crystal, space group, functional, average volume per atom [A^3/atom]
La₄RhAl intermetallic, No. 216, r²SCAN, 29